First-principles data

Q: What does PBE0-D3(BJ) give for gaseous ZrCl4(SMe2)?
A: The Zr-Cl distance (centre to ligand) is 2.341 Å, the Zr-S distance (centre to ligand) is 2.805 Å, the intrinsic atomic orbital charge on the central Zr is 1.22 e and the Bader charge on the central Zr is 2.38 e.